DFT results

Ta4CoP (I422, no. 97) by r2SCAN-L → density of states within about 0.4 eV of the Fermi level 0.625 states/eV per atom